Computed values

Calculations on InAgSc2 (Fm-3m) with r²SCAN yield a volumetric mass density of 6.10 g/cm^3, an energy relative to competing phases of 1 meV/atom, a cohesive energy per atom of 3.76 eV per atom and a density of states at the Fermi energy of 0.61 per eV per atom. Calculations on GaCrV6 (I4/mmm) with r²SCAN yield a volumetric mass density of 6.80 g/cm^3, an energy relative to competing phases of 63 meV/atom, a cohesive energy per atom of 4.38 eV per atom and a density of states at the Fermi energy of 0.78 per eV per atom. Calculations on YSm7Cs8Ge8Se32 (P1) with HSEsol yield a volumetric mass density of 5.11 g/cm^3 and an energy relative to competing phases of 0 meV/atom. With r²SCAN, we obtain for Ir2Tc (Cmcm) a volumetric mass density of 18.92 g/cm^3, an energy relative to competing phases of -19 meV/atom, a cohesive energy per atom of 7.09 eV per atom and a density of states at the Fermi energy of 0.62 per eV per atom. With r2SCAN+U, we obtain for NiNb2O6 (P-1) a volumetric mass density of 5.06 g/cm^3 and an energy relative to competing phases of 79 meV/atom. Calculations on HfAsS (Immm) with r2SCAN+rVV10 yield a volumetric mass density of 8.46 g/cm^3, an energy relative to competing phases of -35 meV/atom, a cohesive energy per atom of 5.65 eV per atom and a density of states at the Fermi energy of 0.16 per eV per atom. Calculations on AlZnBS4 (I-4) with r²SCAN yield a volumetric mass density of 2.93 g/cm^3, an energy relative to competing phases of 28 meV/atom and a cohesive energy per atom of 4.19 eV per atom. Calculations on IrThY2 (Pnma) with r²SCAN yield a volumetric mass density of 8.81 g/cm^3, an energy relative to competing phases of 2 meV/atom, a cohesive energy per atom of 5.92 eV per atom and a density of states at the Fermi energy of 1.04 per eV per atom. With GGA-PBEsol, we obtain for Zn2Au3Ba3 (Cmcm) a volumetric mass density of 8.81 g/cm^3, an energy relative to competing phases of 16 meV/atom and a density of states at the Fermi energy of 0.72 per eV per atom. Calculations on V-phase AlSc2Si2 with r2SCAN+rVV10 yield a volumetric mass density of 3.33 g/cm^3, an energy relative to competing phases of -26 meV/atom, a cohesive energy per atom of 5.12 eV per atom and a density of states at the Fermi energy of 0.31 per eV per atom. With r²SCAN, we obtain for La5Ga3O (P4/ncc) (no spin) a volumetric mass density of 6.15 g/cm^3, a cohesive energy per atom of 4.61 eV per atom and a density of states at the Fermi energy of 0.53 per eV per atom. With r2SCAN+rVV10, we obtain for PtZr3C (Pnma) a volumetric mass density of 8.97 g/cm^3, an energy relative to competing phases of 10 meV/atom, a cohesive energy per atom of 7.29 eV per atom and a density of states at the Fermi energy of 0.29 per eV per atom. As measured, Th2S3 (Pnma) has a density of 7.87 g/cm³ (Sb2S3 type, theoretical density from lattice parameters, X-ray diffraction). With r²SCAN, we obtain for Th2S3 (Pnma) a volumetric mass density of 7.92 g/cm^3, an energy relative to competing phases of 0 meV/atom, a cohesive energy per atom of 6.38 eV per atom and a density of states at the Fermi energy of 0.43 per eV per atom. Calculations on CaPd4Ge2 (P42/mnm) with r²SCAN yield a volumetric mass density of 8.44 g/cm^3, an energy relative to competing phases of 8 meV/atom, a cohesive energy per atom of 4.43 eV per atom and a density of states at the Fermi energy of 0.53 per eV per atom. With r2SCAN+rVV10, we obtain for SnZnCa (P6_3/mmc) a volumetric mass density of 5.04 g/cm^3, an energy relative to competing phases of 31 meV/atom, a cohesive energy per atom of 3.03 eV per atom and a density of states at the Fermi energy of 0.09 per eV per atom. Calculations on SrCdO2 (Pnma) with r²SCAN yield a volumetric mass density of 6.37 g/cm^3, an energy relative to competing phases of -7 meV/atom and a cohesive energy per atom of 4.26 eV per atom. Calculations on Zn8Ti7SiN16 (P1) with r2SCANh yield a volumetric mass density of 4.92 g/cm^3 and an energy relative to competing phases of 9 meV/atom. Calculations on BaLa7Y24O48 (P-1) with HSE yield a volumetric mass density of 5.29 g/cm^3 and an energy relative to competing phases of 53 meV/atom. Experimentally, BaCeO3 (tetragonal) has a density of 6.363 g/cm³. With r2SCAN+rVV10, we obtain for BaCeO3 (Pm-3m) a volumetric mass density of 6.22 g/cm^3, an energy relative to competing phases of 51 meV/atom and a cohesive energy per atom of 6.45 eV per atom. Calculations on InY3 (P6_3/mmc) with r²SCAN yield a volumetric mass density of 5.43 g/cm^3, an energy relative to competing phases of 21 meV/atom, a cohesive energy per atom of 4.04 eV per atom and a density of states at the Fermi energy of 0.76 per eV per atom. Experimentally, BaGeO3 (hexagonal) has a density of 4.73 g/cm³. With r²SCAN, we obtain for BaGeO3 (P2_1/c) a volumetric mass density of 5.16 g/cm^3, an energy relative to competing phases of 18 meV/atom and a cohesive energy per atom of 5.37 eV per atom. Calculations on Zr26YO54 (Fm-3m) with r²SCAN yield a volumetric mass density of 6.17 g/cm^3, an energy relative to competing phases of 67 meV/atom, a cohesive energy per atom of 7.41 eV per atom and a density of states at the Fermi energy of 0.13 per eV per atom. With r2SCAN+rVV10, we obtain for BiHg8 (C2/m) a volumetric mass density of 12.74 g/cm^3, a cohesive energy per atom of 0.92 eV per atom and a density of states at the Fermi energy of 0.31 per eV per atom. With r²SCAN, we obtain for Sc2Se3O9 (P6_3/m) a volumetric mass density of 3.51 g/cm^3, an energy relative to competing phases of -31 meV/atom and a cohesive energy per atom of 4.86 eV per atom. With r²SCAN, we obtain for Pt6NiFe (P4/mmm) a volumetric mass density of 18.43 g/cm^3, an energy relative to competing phases of 17 meV/atom, a cohesive energy per atom of 5.62 eV per atom and a density of states at the Fermi energy of 0.92 per eV per atom. Calculations on Bi3Se4 (R-3m) with r2SCAN+D4 yield a volumetric mass density of 7.62 g/cm^3, an energy relative to competing phases of 78 meV/atom and a density of states at the Fermi energy of 0.38 per eV per atom. With r²SCAN, we obtain for Cd4ZnS5 (R3m) a volumetric mass density of 4.64 g/cm^3, an energy relative to competing phases of 24 meV/atom and a cohesive energy per atom of 2.87 eV per atom. With r2SCAN+rVV10, we obtain for PdLi2Sb (Fm-3m) a volumetric mass density of 6.57 g/cm^3, an energy relative to competing phases of 167 meV/atom, a cohesive energy per atom of 3.14 eV per atom and a density of states at the Fermi energy of 0.31 per eV per atom. With r2SCAN+rVV10, we obtain for In2Ba5O2 (Amm2) (no spin) a volumetric mass density of 5.38 g/cm^3, a cohesive energy per atom of 3.86 eV per atom and a density of states at the Fermi energy of 0.439 per eV per atom. Experiment gives SnPt (P63/mmc) a density of 13.18 g/cm³ (niggliite, nickeline group). Calculations on NiAs-type SnPt (P6_3/mmc) with r2SCAN+rVV10 yield a volumetric mass density of 12.99 g/cm^3, an energy relative to competing phases of -83 meV/atom, a cohesive energy per atom of 5.41 eV per atom and a density of states at the Fermi energy of 0.34 per eV per atom. Calculations on Zr2MgN3 (Pnma) with r²SCAN yield a volumetric mass density of 5.95 g/cm^3, an energy relative to competing phases of 5 meV/atom, a cohesive energy per atom of 6.32 eV per atom and a density of states at the Fermi energy of 0.16 per eV per atom. Experiment gives NbO (Pm-3m) a density of 7.3 g/cm³ (X-ray) and a cohesive energy of 7.3 eV per atom (heat of atomization of crystalline solid). With r²SCAN, we obtain for B1 NbO a volumetric mass density of 7.98 g/cm^3, a cohesive energy per atom of 6.05 eV per atom and a density of states at the Fermi energy of 0.444 per eV per atom.